{"compound": "V_O defect in the interface region of a-ZrO2 on a-SiO2", "system": "5.6 Å deep in the a-ZrO2 layer measured from interface 1, bonded to 3 Zr", "method": "r²SCAN", "remark": "one site in one model; the glass itself may hold the carrier; the same calculation in HSE06 missed its lab check", "thermodynamic charge-state transition energy (+1/0) measured from the valence band top of amorphous ZrO2 [eV]": 3.74}
{"compound": "bare In0.5Ga0.5As(110) surface", "method": "HSE06 ΔSCF on r²SCAN+rVV10 geometries", "remark": "its lab check passed, but had no case like this; the alloy is an ordered stand-in; its calibration, in a metal, may not carry over", "bulk-like In 3d5/2 binding energy at about 4 Å depth (vacuum-level reference, calibrated using one measured line) [eV]": 448.97, "bulk-like Ga 2p3/2 binding energy at about 4 Å depth (vacuum-level reference, calibrated using one measured line) [eV]": 1121.81, "bulk-like As 3d5/2 binding energy at about 4 Å depth (vacuum-level reference, calibrated using one measured line) [eV]": 45.52}
{"compound": "clean W(110)", "system": "reaction MoCp2H2 → MoH(C5H5)2* + H* (MoCp2H2 = bis(cyclopentadienyl)dihydridomolybdenum) at a full inhibitor layer of bis(dimethylamino)dimethylsilane (bound by SiMe2(NMe2)2 → SiC4H12N* + C2H6N*; 1.3 per nm²), less one molecule per cell,, supercell area 1.48 nm², p_gas = 10 Pa", "method": "transition-state theory on optB88-vdW//r²SCAN+rVV10", "remark": "not checked against measurements; with estimated vibrations", "activation energy for reaction out of the adsorbed state from the Arrhenius equation at 250 °C [eV]": 0.46, "base-10 logarithm of the unimolecular rate constant from the adsorbed state in s⁻¹ at 250 °C": 8.7, "lg(k_rev/s⁻¹), T = 250 °C": 10.3, "decadic logarithm of the reaction probability per incident molecule at 250 °C": 0.0}
{"compound": "an NbOI2-type monolayer of NbOCl2", "system": "at +4% strain along the metal-oxygen chain axis with the other axis held, relaxed from a polar start", "method": "GGA-PBEsol", "remark": "not checked against measurements", "2D stress along the metal-oxygen chain axis (positive if tensile) [N/m]": 3.02, "2D stress along the halogen-bridged axis (positive if tensile) [N/m]": 0.25}
{"compound": "O vacancy in a-InGaZnO4", "system": "sample #1 (168 atoms), Fermi level at the CBM, relative to ½O2", "method": "HISS", "remark": "a learned potential made the glass; not checked against measurements", "formation energy of the energetically most favourable site, charge +2 [eV]": 3.06, "formation energy of the energetically most favourable site, charge 0 [eV]": 2.70}
{"compound": "beta-zirconium monosilicide", "space_group": "Cmcm, no. 63", "method": "RPBE", "remark": "not checked against measurements", "squared Drude plasma frequency (ħω_p)² along a [eV²]": 10.4, "square of the intraband plasma energy along the b axis [eV²]": 11.7, "square of the intraband plasma energy along the c axis [eV²]": 14.5}
{"compound": "Al3Ni", "space_group": "Pnma", "system": "Al vacancy, the 8d Al site", "method": "r²SCAN + defect scattering theory", "remark": "not checked against measurements", "direction-averaged residual resistivity per atomic percent in the dilute limit [μΩ cm per at.%]": 20.3, "a-axis residual resistivity per atomic percent in the dilute limit [μΩ cm per at.%]": 20.4, "b-axis residual resistivity per atomic percent in the dilute limit [μΩ cm per at.%]": 16.6, "c-axis residual resistivity per atomic percent in the dilute limit [μΩ cm per at.%]": 23.9}
{"compound": "loss of one H atom from adsorbed CH3CHCH to the Al/Ir-terminated IrAl(110) surface, leaving CH2CHCH* and H*", "method": "harmonic transition-state theory on rev-vdW-DF2", "remark": "this method missed its lab check on barriers", "log10 of the forward rate constant in s⁻¹ at 200 °C": 3.8, "log10 of the forward rate constant in s⁻¹ at 300 °C": 5.4, "log10 of the forward rate constant in s⁻¹ at 400 °C": 6.5, "log10 of the reverse rate constant in s⁻¹ at 300 °C, per site at unit coverages": 4.6}
{"compound": "hydrogen-terminated silicon (110) with one Si-H bond per top-layer atom", "system": "etch step (*Si)(*SiH)2SiF + HF(g) → (*SiH)2SiF2 + *SiH (HF breaking the Si-Si back bond), in-plane cell area of 1.25 nm²", "method": "HSE06-D3(BJ)//r²SCAN+rVV10", "remark": "its k-points omit Γ, so the gap may be too wide", "calculated gap between the highest occupied and lowest unoccupied levels of the thin slab before reaction, including surface states [eV]": 2.51, "vacuum-aligned HOMO level of the starting slab [eV]": -5.70, "slab conduction band minimum (CBM) including surface states, relative to vacuum, before reaction [eV]": -3.18, "calculated Eg of the thin slab at the TS, surface states included [eV]": 2.43, "calculated bandgap of the thin slab with surface states in the adsorbed-product configuration [eV]": 2.55}
{"compound": "initially bare bixbyite In2O3(111), after adsorbing 10.1 HF per nm²", "system": "1.78 nm² cell", "method": "r²SCAN+rVV10", "remark": "a rebuilt layer, which a real surface needn't reach", "⟨q_Bader⟩, added F, CN_In = 1 [e]": -0.77, "average F–In bond length of added F bonded to 1 In [Å]": 2.047}
{"compound": "F interstitial in amorphous Ga-Zn-O (Ga:Zn = 1:1)", "system": "site occupied as fluoride at defect charge -1, F bound 1.89 Å from Ga and 2.07 Å from Zn, electron chemical potential at the CBM, ½F2 reference state", "method": "HSE", "remark": "a learned potential made the glass; not checked against measurements; one site in one model", "ΔEf (charge -1) [eV]": -3.44}
{"compound": "α-cristobalite SiO2(101) with 4.9 single silanols per nm²", "system": "C atom (in C12H31MoN4; bonded to N and 3 C; C-N 1.48 Å, C-C 1.52 to 1.53 Å) of the adsorbed product of the step O-H* + Mo(NtBu)2(NMe2)2 → O-Mo(NtBu)(NHtBu)(NMe2)2*, coverage 0.61 per nm²", "method": "HSE06 ΔSCF on r²SCAN+rVV10 geometries", "remark": "its lab check passed, but had no case like this; the product may have lower forms", "C 1s binding energy (referenced to the vacuum level of the adsorbate-free surface, calibrated to one measured line) [eV]": 291.20}